At the PBE level, monoclinic Y5InN6 (C2/m, #12) shows an average distance d_avg from Y to the 6 nearest atoms of 2.435 Å.
At the LDA level, Y2ScIn3AlGaN8 (Cm) shows an average distance d_avg from Y to the 6 nearest atoms of 2.323 Å and an average distance d_avg from Sc to the 6 nearest atoms of 2.266 Å.